First-principles data

## wurtzite GaN with Zn on 25% of the cation sites and W on 8.33% of the cation sites, stress-free, one quasi-random Ga32Zn12W4N48 cell, lowest unconstrained path found for polarization reversal in 48 formula units
LDA results
remark: not checked against measurements
switching barrier E_b: 105.2 meV per formula unit

## Pca21 ZrO2 with N replacing 3.12% of the anions and Cl replacing 3.12% of the anions, cell and ions relaxed to zero stress, Zr32O60N2Cl2 cell, single-domain state, 1 along the long axis, 3 along P measured from the fluorite phase
HSE06 results
remark: not checked against measurements
stiffness tensor element c44: 83 GPa
stiffness tensor element c55: 76 GPa
stiffness tensor element c66: 113 GPa

## SiHCl3(ads) on clean Pd(111), associative (non-dissociative) adsorption at 0.95 nm⁻²
r2SCAN+rVV10 results
remark: this method missed its lab check; at best metastable, as a reacted form is lower in r2SCAN+rVV10
E_slab+ads − E_slab − E_ads,free: -0.85 eV

## HfB2 (P6/mmm, #191), structure type AlB2, shear plane (0001), shear direction [2-1-10], other σ_ij = 0
r2SCAN results
true shear stress at a shear strain of 1.4%: 3.81 GPa
true shear stress at a shear strain of 3.5%: 9.45 GPa
true shear stress at a shear strain of 7%: 18.4 GPa
true shear stress at a shear strain of 10.5%: 26.4 GPa
true shear stress at a shear strain of 14%: 33.1 GPa
true shear stress at a shear strain of 17.5%: 38.3 GPa